When NiWSe4 [#13] (-0.75% uniaxial strain parallel to [100]) is calculated with HSE06, the mean atomic volume is 18.7 Å³/atom.